First-principles data

We ran PBEsol on the tungsten silicide W3Si4 in No. 139 (remark: without LO-TO splitting) and found that its highest zone-center phonon is 439 cm⁻¹.
We ran PET-OMat-S (machine-learned potential) on the tantalum tungsten titanium carbide Ta2WTi2C5 in No. 156 and found that its lowest optical phonon at the zone centre (negative if imaginary) is 51.04 cm⁻¹.
We ran HSE06+D3 on Ar in No. 223 (external pressure of 1.5 GPa) (remark: without LO-TO splitting) and found that its highest zone-center phonon is 158 cm⁻¹.
When the lanthanum rhodium phosphide LaRhP in No. 109 is calculated with HISS+SOC, the calculated band gap is 0.00 eV. Experiment gives LaRhP (I41md) a band gap of 0 eV (a metal, no gap).
When BaSrRh2Co2As4 in No. 21 is calculated with r2SCAN, the volume is 19.8 Å³ per atom.
When Pb5Se4Te in No. 12 (under uniaxial strain of +1.5% in the [001] direction, other dimensions fixed) is calculated with HISS, the calculated band gap is 0.91 eV.
When Sn5PbS2Se4 in C2/m is calculated with PBEsol, the density is 6.353 g/cm³, the mean distance to the nearest neighbour is 2.920 Å, the lattice constant a is 7.234 Å, the lattice constant b is 12.52 Å, the lattice constant c is 7.234 Å and the β of the conventional cell is 109.5 °.
We ran PET-OMAD-S (machine-learned potential) on the calcium zinc telluride CaZn4Te5 in No. 119 and found that its volume is 30.5 Å³ per atom.
When intermetallic K2LiBi in No. 63 is calculated with WC, the volume is 36.7 Å³ per atom.
We ran rVV10 on Al4TeSeS2 in R3m and found that its formation energy is -0.73 eV per atom.
When InGaB2N4 in R3m is calculated with MS0, the hole mass (harmonic mean over directions) is 0.557 m_e.
When Ta4Nb5 in P-3m1 (on the lattice of Ta4W5) is calculated with PBEsol, the density of states within about 0.2 eV of the Fermi level is 1.236 states/eV per atom.
We ran r2SCAN on TlInBr2Cl in No. 1 and found that its volume is 35.0 Å³ per atom.
We ran HISS on intermetallic AlAu3 in No. 221 (remark: without LO-TO splitting) and found that its highest zone-center phonon is 168 cm⁻¹.
When CdHfN2 in I41/amd is calculated with r2SCAN, the density is 10.41 g/cm³, the mean distance to the nearest neighbour is 2.216 Å, the lattice constant a is 4.522 Å, the lattice constant c is 9.953 Å and the mean distance from the Cd site to its 6 nearest neighbours is 2.447 Å.
When intermetallic Ti4WRu in No. 123 is calculated with TPSS, the volume is 15.6 Å³ per atom.